Simulation summary

Calculations on the recoil ejection of HfF from the surface of initially bare monoclinic HfO2(-111), then modified (O replaced by 2 F: 0.8 per nm²) (kick along the outward normal to the group HfF as a whole with ligands that it shared with its neighbours, which has 5 Hf-O, 1 Hf-F and 1 F-Hf bonds to the surface and whose Hf lies 1.23 Å below the highest atom, 1.31 nm² cell at 0 K, one trajectory after a recoil of 19.28 eV) with r2SCAN molecular dynamics (remark: may be off, as the trajectory didn't conserve energy well) yield a force pulling the HfF back (at 13.57 fs) of 6.39 eV/Å, a force pulling the HfF back (at 24.88 fs) of 7.07 eV/Å, a force pulling the HfF back (at 39.9 fs) of 6.79 eV/Å, a force pulling the HfF back (at 56.87 fs) of 6.96 eV/Å, a force pulling the HfF back (at 79.72 fs) of 6.02 eV/Å and a force pulling the HfF back (at 109.13 fs) of 3.64 eV/Å.